compound	space group	system	method	remark	result
Ba2SrPd	Immm	(010) surface, 12.1 Å film	rev-vdW-DF2	-	mean density of states in a window of roughly ±0.2 eV centred on E_F 0.834 states/eV per atom
FeCo3Ga2(1 1 0) surface	P4/mmm	film 4.0 angstroms in thickness	HSE12s	doubtful: the cells may be in different spin or electronic states, so their differences needn't come from the stated change	mean density of states in a window of roughly ±0.2 eV centred on E_F 0.257 states/eV per atom; spin polarization around the Fermi energy 28.42 %
TiNb2Mo3(0 1 0) surface	Cmm2	film 4.5 angstroms in thickness	HSE06	-	mean density of states in a window of roughly ±0.2 eV centred on E_F 0.770 states/eV per atom
LaPtGe3(1 0 0) surface	P2/m	film 4.2 angstroms in thickness	HSE06	-	mean density of states in a window of roughly ±0.2 eV centred on E_F 0.463 states/eV per atom
W2TiVO8	Imm2	(010) surface, 10.1 Å film	r2SCAN	-	mean density of states in a window of roughly ±0.2 eV centred on E_F 0.361 states/eV per atom; spin polarization around the Fermi energy 31.63 %; largest single-site spin moment (m_max) 1.698 μ_B
ZrIrSi	Pnma	(100) surface, 9.8 Å film	r2SCAN+SOC	-	mean density of states in a window of roughly ±0.2 eV centred on E_F 0.483 states/eV per atom
VMoN(1 0 0) surface	P4/nmm	film 4.3 angstroms in thickness	vdW-DF2	-	mean density of states in a window of roughly ±0.2 eV centred on E_F 0.987 states/eV per atom
Sc3FeGa3Sn2	P-62m	(10-10) surface, 12.0 Å film	PBEsol	-	mean density of states in a window of roughly ±0.2 eV centred on E_F 0.602 states/eV per atom
Mg3Zr4	I4/mmm	-	HSEsol	-	mean density of states in a window of roughly ±0.2 eV centred on E_F 0.514 states/eV per atom
Co3Zn	P4/mmm	-	LDA (VWN)	-	mean density of states in a window of roughly ±0.2 eV centred on E_F 1.220 states/eV per atom; mean Fermi speed 2.497 10⁵ m/s; spin polarization around the Fermi energy -67.32 %; largest single-site spin moment (m_max) 1.639 μ_B
Co2B	I4/mcm	(100) surface, 9.8 Å film	HSE06	-	mean density of states in a window of roughly ±0.2 eV centred on E_F 0.115 states/eV per atom; spin polarization around the Fermi energy 27.28 %; largest single-site spin moment (m_max) 1.792 μ_B
Ti4AuInC2(11-20) surface	P-6m2	film 7.7 angstroms in thickness	HSE03	-	mean density of states in a window of roughly ±0.2 eV centred on E_F 0.540 states/eV per atom
ZrAu2Ga(1 1 0) surface	Fm-3m	film 11.6 angstroms in thickness	WC	-	mean density of states in a window of roughly ±0.2 eV centred on E_F 0.547 states/eV per atom
Pt2SnBi(1 0 0) surface	Pmmn	film 8.4 angstroms in thickness	r2SCAN	doubtful	mean density of states in a window of roughly ±0.2 eV centred on E_F 0.550 states/eV per atom
CaY2Ru(1 1 0) surface	P4/mmm	film 7.2 angstroms in thickness	HISS	-	mean density of states in a window of roughly ±0.2 eV centred on E_F 0.873 states/eV per atom
Nb6CN2	-	(10-10) film, about 9 Å thick (on the ordered crystal's own axes), with Ta for the outermost Nb	PBEsol	-	mean density of states in a window of roughly ±0.2 eV centred on E_F 0.666 states/eV per atom
Au2Ag(0 0 1) surface	I4/mmm	film 12.3 angstroms in thickness	PBEsol+D3	doubtful: the k-mesh, or the interpolation on it, may be too coarse	mean density of states in a window of roughly ±0.2 eV centred on E_F 0.300 states/eV per atom
Pt3Ni4	R-3m	-	PBEsol	-	mean density of states in a window of roughly ±0.2 eV centred on E_F 1.618 states/eV per atom; spin polarization around the Fermi energy -55.52 %; isotropic shear modulus μ (Hill approximation) 84.15 GPa; Young's modulus (Voigt–Reuss–Hill average) 226.8 GPa; elastic constant C11 428.5 GPa; elastic constant C12 190.0 GPa
Pd2Ag7	P-31m	-	PBEsol	doubtful	mean density of states in a window of roughly ±0.2 eV centred on E_F 0.343 states/eV per atom
TaPt2	-	(001) film, about 10 Å thick, with Ni for the outermost Pt	r2SCAN	-	mean density of states in a window of roughly ±0.2 eV centred on E_F 0.626 states/eV per atom
Ti4GaAlN2	P-6m2	(11-20) surface, 7.4 Å film	LDA	-	mean density of states in a window of roughly ±0.2 eV centred on E_F 0.626 states/eV per atom
L12 Ag3In(1 1 1) surface	-	film 4.8 angstroms in thickness	LDA+SOC	doubtful: the k-mesh, or the interpolation on it, may be too coarse	mean density of states in a window of roughly ±0.2 eV centred on E_F 0.161 states/eV per atom
CoPdNi2(1 0 0) surface	I-4m2	film 7.1 angstroms in thickness	PBEsol	-	mean density of states in a window of roughly ±0.2 eV centred on E_F 1.498 states/eV per atom; spin polarization around the Fermi energy -77.30 %; largest single-site spin moment (m_max) 2.038 μ_B
Sc2BiO2	I4/mmm	(101) surface, 10.5 Å film	WC	doubtful	mean density of states in a window of roughly ±0.2 eV centred on E_F 0.091 states/eV per atom